Computed values

Cu2GeSe2S (Imm2); r²SCAN+rVV10; enthalpy of formation: -0.3 eV/atom
monoclinic TiGe2O6 (C2/c); r²SCAN+rVV10; Debye velocity v_D: 3.99 km/s; maximum sound velocity over all directions: 6.82 km/s; minimum acoustic velocity v_min over all propagation directions: 3.17 km/s; acoustic impedance Z (polycrystal): 26.7 MRayl; Cahill minimum thermal conductivity κ_min at 300 K: 1.16 W/mK
(1 3 0) tetragonal Zr3Si surface (P4_2/n); r²SCAN+rVV10; work function φ: 3.6 eV
(01-12) rhombohedral NiPtF6 surface (R-3); r²SCAN+rVV10 (remark: may be polar); surface energy: 1.3 J/m²
monoclinic Zn2Ge2As3P (C2); r²SCAN; mass per unit volume: 5.06 g/cm³; energy relative to the most stable decomposition products: 3 meV/atom; E_coh: 3.08 eV/atom
Y4Ga2O9 (P21/c), (11-1) surface; r²SCAN; surface energy: 1.2 J/m²
GaAsO4 (C2221); r²SCAN+rVV10; magnetic moment: 0.0 μB/atom
monoclinic Cu2HgSnSe2S2 (C2); HSE06+D3; magnetic moment: 0.0 μB/atom
(0 2 3) orthorhombic Ni9GaB8 surface (Cmcm), ISPIN = 1; r²SCAN; surface energy: 2.1 J/m²
tetragonal Fe3Co (P4/mmm), Mo as a dilute alloying solute; r²SCAN; solution enthalpy ΔH_sol of molybdenum: 0.93 eV; enthalpy of dissolution per Mo atom at saturation: 0.93 eV; ΔV per Mo atom: 5.1 Å³
B1 InAs, interstitial sulfur atom (S_i); r²SCAN (remark: with one As atom pushed out of its site, with the framework broken); S–host binding energy for a single guest atom: 0.49 eV
KFeP (P4/nmm); r²SCAN+rVV10; enthalpy of formation: -0.4 eV/atom
cubic Mg24Ni7MnO32 (Pm-3m); r²SCAN+U; magnetic moment: 0.0 μB/atom
(0 0 1) orthorhombic Sc5In surface (Cmmm); r²SCAN; surface energy: 1.2 J/m²
orthorhombic Ru2P (Pnma); r²SCAN; maximum on-site magnetic moment: 0.69 μ_B; magnetic polarization J: 0.28 T; absolute value of the spin polarization at E_F: 35 %; energy of the lowest non-ferromagnetic order relative to the ferromagnetic state: 5.9 meV per magnetic atom
Cu2HgSnTeS3 (Cm); HSE06 with spin-orbit coupling; bandgap calculated using HSE06 with SOC: 0.49 eV; HSE06 valence-band split-off gap Δ_so: 0.161 eV; VBM spin splitting (HSE06): 18 meV; linear spin-splitting coefficient at the valence band maximum (HSE06): 0.94 eV Å; HSE06 Rashba fraction of the VBM spin texture: 71 %; HSE06 share of the spin texture along one axis near the VBM: 95 %